First-principles data

crystal, space group, theory, absorption of a small sphere in water (400 to 700 nm) [μm²/μm³], absorption of a small sphere in water (700 to 1350 nm) [μm²/μm³]
BaLaPd2Ga2, "P-3m1, No. 164", DFT (r2SCAN), 31, 5.6
ErNiC2, Amm2, DFT (r2SCAN), 16, 7.4
SrCu5As2, "Immm, No. 71", DFT (r2SCAN), 16, 12
CrRhPt, "I4mm, No. 107", DFT (r2SCAN), 9.2, 2.5
Sn2AsP, R-3m, DFT (r2SCAN), 7.3, 5.2
CrMnNiGa, "F-43m, No. 216", DFT (r2SCAN), 12, 4.7
Ca2AuSn2, C2/m, DFT (r2SCAN), 13, 5.7
LaRhAsF, "P4/nmm, No. 129", DFT (r2SCAN), 15, 5.5